Within r2SCAN, hexagonal IrRu (P-6m2) is found to have an electron occupation of the 4d subshell per ruthenium atom of 7.2, a DOS-weighted average of E − EF over occupied Ru 4d states of -3.44 eV, an electron occupation of the 5d subshell per iridium atom of 7.8 and a DOS-weighted average of E − EF over occupied Ir 5d states of -4.23 eV.
Within r2SCAN, orthorhombic MnLa2BaN4 (Cmcm) is found to have an electron occupation of the 3d subshell per manganese atom of 5.1, a DOS-weighted average of E − EF over occupied Mn 3d states of -3.70 eV, an electron occupation of the 2p subshell per nitrogen atom of 4.1 and a DOS-weighted average of E − EF over occupied N 2p states of -2.88 eV.
triclinic C15H8Cl4N2O (P-1) was studied in r2SCAN+rVV10, where its electron occupation of the 2p subshell per nitrogen atom equals 3.6, its VBM-referenced center of mass of the occupied N 2p partial DOS equals -5.15 eV, its electron occupation of the 3p subshell per chlorine atom equals 5.1 and its VBM-referenced center of mass of the occupied Cl 3p partial DOS equals -3.33 eV.
La2Al3Ge (R-3m) was studied in r2SCAN, where its electron occupation of the 5d subshell per lanthanum atom equals 2.3, its DOS-weighted average of E − EF over occupied La 5d states equals -2.33 eV, its electron occupation of the 4f subshell per lanthanum atom equals 0.2, its DOS-weighted average of E − EF over occupied La 4f states equals -1.49 eV, its electron occupation of the 3p subshell per aluminum atom equals 2.0 and its DOS-weighted average of E − EF over occupied Al 3p states equals -3.07 eV.
rhombohedral AlGa2RhSc4 (R-3m) was studied in r2SCAN, where its electron occupation of the 4p subshell per gallium atom equals 2.5, its DOS-weighted average of E − EF over occupied Ga 4p states equals -2.76 eV, its electron occupation of the 3p subshell per aluminum atom equals 2.3 and its DOS-weighted average of E − EF over occupied Al 3p states equals -2.81 eV.
orthorhombic PtNiCoNb (Pmmm) was studied in r2SCAN, where its electron occupation of the 4d subshell per niobium atom equals 4.3, its DOS-weighted average of E − EF over occupied Nb 4d states equals -3.74 eV, its electron occupation of the 3d subshell per cobalt atom equals 7.9, its DOS-weighted average of E − EF over occupied Co 3d states equals -2.31 eV, its electron occupation of the 3d subshell per nickel atom equals 8.8 and its DOS-weighted average of E − EF over occupied Ni 3d states equals -2.43 eV.
monoclinic LaBa3O4 (C2/m) was studied in r2SCAN, where its electron occupation of the 5p subshell per barium atom equals 5.8, its DOS-weighted average of E − EF over occupied Ba 5p states equals -14.10 eV, its electron occupation of the 5d subshell per lanthanum atom equals 1.4, its DOS-weighted average of E − EF over occupied La 5d states equals -4.18 eV, its electron occupation of the 4f subshell per lanthanum atom equals 0.2 and its DOS-weighted average of E − EF over occupied La 4f states equals -4.08 eV.
Within r2SCAN, monoclinic Pb6Te4O12Br4 (C2/m) is found to have an electron occupation of the 6s subshell per lead atom of 1.9, a VBM-referenced center of mass of the occupied Pb 6s partial DOS of -5.49 eV, an electron occupation of the 6p subshell per lead atom of 0.9, a VBM-referenced center of mass of the occupied Pb 6p partial DOS of -2.90 eV, an electron occupation of the 5s subshell per tellurium atom of 1.4 and a VBM-referenced center of mass of the occupied Te 5s partial DOS of -8.69 eV.
monoclinic Rh3Ca2O8 (C2/m) was studied in r2SCAN, where its electron occupation of the 4d subshell per rhodium atom equals 7.0, its VBM-referenced center of mass of the occupied Rh 4d partial DOS equals -3.18 eV, its electron occupation of the 2p subshell per oxygen atom equals 4.9 and its VBM-referenced center of mass of the occupied O 2p partial DOS equals -3.72 eV.
Within r2SCAN+rVV10, orthorhombic BH3Se (Pmc2_1) is found to have an electron occupation of the 2p subshell per boron atom of 2.5, a VBM-referenced center of mass of the occupied B 2p partial DOS of -2.48 eV, an electron occupation of the 1s subshell per hydrogen atom of 0.9, a VBM-referenced center of mass of the occupied H 1s partial DOS of -3.46 eV, an electron occupation of the 4p subshell per selenium atom of 4.0 and a VBM-referenced center of mass of the occupied Se 4p partial DOS of -2.53 eV.
Within r2SCAN+rVV10, UO2(H2PO2)2·H2O (P21/c) is found to have an electron occupation of the 6d subshell per uranium atom of 1.7, a VBM-referenced center of mass of the occupied U 6d partial DOS of -3.24 eV, an electron occupation of the 5f subshell per uranium atom of 2.6, a VBM-referenced center of mass of the occupied U 5f partial DOS of -1.45 eV, an electron occupation of the 1s subshell per hydrogen atom of 0.8 and a VBM-referenced center of mass of the occupied H 1s partial DOS of -4.30 eV.
tetragonal Al4AgPt3Ca2 (P-4m2) was studied in r2SCAN, where its electron occupation of the 5d subshell per platinum atom equals 9.2, its DOS-weighted average of E − EF over occupied Pt 5d states equals -3.85 eV, its electron occupation of the 4d subshell per silver atom equals 9.8, its DOS-weighted average of E − EF over occupied Ag 4d states equals -5.92 eV, its electron occupation of the 3p subshell per aluminum atom equals 2.4 and its DOS-weighted average of E − EF over occupied Al 3p states equals -3.33 eV.
Within r2SCAN, orthorhombic ErSi (Pnma) is found to have an electron occupation of the 5d subshell per erbium atom of 2.2, a DOS-weighted average of E − EF over occupied Er 5d states of -2.27 eV, an electron occupation of the 3p subshell per silicon atom of 2.9 and a DOS-weighted average of E − EF over occupied Si 3p states of -3.17 eV.
Within r2SCAN, Sr2Ti4O9F2 (C2/m) is found to have an electron occupation of the 3d subshell per titanium atom of 2.0, a VBM-referenced center of mass of the occupied Ti 3d partial DOS of -3.04 eV, an electron occupation of the 2p subshell per oxygen atom of 4.9, a VBM-referenced center of mass of the occupied O 2p partial DOS of -2.12 eV, an electron occupation of the 2p subshell per fluorine atom of 5.7 and a VBM-referenced center of mass of the occupied F 2p partial DOS of -3.06 eV.
orthorhombic In3ZnRhLa (Pmma) was studied in r2SCAN, where its electron occupation of the 3d subshell per zinc atom equals 10, its DOS-weighted average of E − EF over occupied Zn 3d states equals -7.19 eV, its electron occupation of the 5s subshell per indium atom equals 1.1, its DOS-weighted average of E − EF over occupied In 5s states equals -5.69 eV, its electron occupation of the 5p subshell per indium atom equals 2.2 and its DOS-weighted average of E − EF over occupied In 5p states equals -2.76 eV.
Within r2SCAN, TiTaIn2 (P4/mmm) is found to have an electron occupation of the 5p subshell per indium atom of 2.4 and a DOS-weighted average of E − EF over occupied In 5p states of -3.64 eV.
monoclinic RhCs3Cl6 (C2/m) was studied in r2SCAN+rVV10, where its electron occupation of the 5p subshell per cesium atom equals 6.0, its VBM-referenced center of mass of the occupied Cs 5p partial DOS equals -7.11 eV, its electron occupation of the 4d subshell per rhodium atom equals 7.6, its VBM-referenced center of mass of the occupied Rh 4d partial DOS equals -1.83 eV, its electron occupation of the 3p subshell per chlorine atom equals 5.6 and its VBM-referenced center of mass of the occupied Cl 3p partial DOS equals -2.18 eV.
tetragonal Co2YBP (I4mm) was studied in r2SCAN, where its electron occupation of the 3p subshell per phosphorus atom equals 3.7 and its DOS-weighted average of E − EF over occupied P 3p states equals -4.90 eV.
Na2ScMoO4 (P2/m) was studied in r2SCAN+U, where its electron occupation of the 3d subshell per scandium atom equals 1.2, its VBM-referenced center of mass of the occupied Sc 3d partial DOS equals -3.77 eV, its electron occupation of the 4d subshell per molybdenum atom equals 4.1, its VBM-referenced center of mass of the occupied Mo 4d partial DOS equals -2.69 eV, its electron occupation of the 2p subshell per oxygen atom equals 5.1 and its VBM-referenced center of mass of the occupied O 2p partial DOS equals -3.35 eV.
orthorhombic U5O12Cl (Pmma) was studied in r2SCAN+U, where its electron occupation of the 6d subshell per uranium atom equals 1.5, its VBM-referenced center of mass of the occupied U 6d partial DOS equals -4.00 eV, its electron occupation of the 5f subshell per uranium atom equals 2.5, its VBM-referenced center of mass of the occupied U 5f partial DOS equals -1.75 eV, its electron occupation of the 2p subshell per oxygen atom equals 4.5 and its VBM-referenced center of mass of the occupied O 2p partial DOS equals -3.03 eV.
monoclinic ClO2BF4 (Cc) was studied in r2SCAN+rVV10, where its electron occupation of the 2p subshell per fluorine atom equals 5.5 and its VBM-referenced center of mass of the occupied F 2p partial DOS equals -1.82 eV.
hexagonal Ti4GeAsN2 (P-6m2) was studied in r2SCAN, where its electron occupation of the 3d subshell per titanium atom equals 2.8, its DOS-weighted average of E − EF over occupied Ti 3d states equals -2.84 eV, its electron occupation of the 4s subshell per germanium atom equals 1.5, its DOS-weighted average of E − EF over occupied Ge 4s states equals -8.96 eV, its electron occupation of the 4p subshell per germanium atom equals 2.9 and its DOS-weighted average of E − EF over occupied Ge 4p states equals -3.35 eV.
Within r2SCAN+rVV10, RbCdSbI6 (P312) is found to have an electron occupation of the 5p subshell per antimony atom of 2.4, an electron occupation of the 5p subshell per iodine atom of 5.4 and a VBM-referenced center of mass of the occupied I 5p partial DOS of -1.40 eV.
Within r2SCAN+U, triclinic CuEr2Ge4O12 (P-1) is found to have an electron occupation of the 5d subshell per erbium atom of 1.1, a VBM-referenced center of mass of the occupied Er 5d partial DOS of -2.85 eV, an electron occupation of the 3d subshell per copper atom of 9.2, a VBM-referenced center of mass of the occupied Cu 3d partial DOS of -3.01 eV, an electron occupation of the 4s subshell per germanium atom of 0.5 and a VBM-referenced center of mass of the occupied Ge 4s partial DOS of -7.39 eV.
rhombohedral Ga3Ni4Zr (R-3m) was studied in r2SCAN, where its electron occupation of the 4d subshell per zirconium atom equals 3.1, its DOS-weighted average of E − EF over occupied Zr 4d states equals -2.39 eV, its electron occupation of the 3d subshell per nickel atom equals 8.9, its DOS-weighted average of E − EF over occupied Ni 3d states equals -2.16 eV, its electron occupation of the 4s subshell per gallium atom equals 1.2 and its DOS-weighted average of E − EF over occupied Ga 4s states equals -7.41 eV.
tetragonal Zn2Mg6Y (P4/mmm) was studied in r2SCAN, where its electron occupation of the 4d subshell per yttrium atom equals 2.7, its DOS-weighted average of E − EF over occupied Y 4d states equals -1.47 eV, its electron occupation of the 3d subshell per zinc atom equals 10 and its DOS-weighted average of E − EF over occupied Zn 3d states equals -7.40 eV.
monoclinic AuAsO4 (C2/c) was studied in r2SCAN, where its electron occupation of the 5d subshell per gold atom equals 8.8, its VBM-referenced center of mass of the occupied Au 5d partial DOS equals -3.30 eV, its electron occupation of the 4s subshell per arsenic atom equals 0.6, its VBM-referenced center of mass of the occupied As 4s partial DOS equals -9.10 eV, its electron occupation of the 4p subshell per arsenic atom equals 1.2 and its VBM-referenced center of mass of the occupied As 4p partial DOS equals -5.11 eV.
Within r2SCAN, orthorhombic Ga4Ba3 (Immm) is found to have an electron occupation of the 5p subshell per barium atom of 6.0, a DOS-weighted average of E − EF over occupied Ba 5p states of -13.95 eV, an electron occupation of the 4s subshell per gallium atom of 1.3, a DOS-weighted average of E − EF over occupied Ga 4s states of -5.91 eV, an electron occupation of the 4p subshell per gallium atom of 2.7 and a DOS-weighted average of E − EF over occupied Ga 4p states of -1.70 eV.
Within r2SCAN, CuP2 (C2/c) is found to have an electron occupation of the 3d subshell per copper atom of 9.6, a DOS-weighted average of E − EF over occupied Cu 3d states of -3.69 eV, an electron occupation of the 3p subshell per phosphorus atom of 3.6 and a DOS-weighted average of E − EF over occupied P 3p states of -4.71 eV.
Within r2SCAN+U, monoclinic UCs2Br4F2 (C2/m) is found to have an electron occupation of the 4p subshell per bromine atom of 5.5, a VBM-referenced center of mass of the occupied Br 4p partial DOS of -2.01 eV, an electron occupation of the 2p subshell per fluorine atom of 5.4 and a VBM-referenced center of mass of the occupied F 2p partial DOS of -4.94 eV.
tetragonal InCuRh2B (P4/mmm) was studied in r2SCAN, where its electron occupation of the 5p subshell per indium atom equals 2.0, its DOS-weighted average of E − EF over occupied In 5p states equals -3.80 eV, its electron occupation of the 2p subshell per boron atom equals 2.5 and its DOS-weighted average of E − EF over occupied B 2p states equals -4.96 eV.
Within r2SCAN+rVV10, Rb2U2VSe6 (C2/m) is found to have an electron occupation of the 4p subshell per rubidium atom of 6.0, a DOS-weighted average of E − EF over occupied Rb 4p states of -11.89 eV, an electron occupation of the 6d subshell per uranium atom of 2.4, an electron occupation of the 5f subshell per uranium atom of 2.9, a DOS-weighted average of E − EF over occupied U 5f states of -1.02 eV and an electron occupation of the 3d subshell per vanadium atom of 3.7.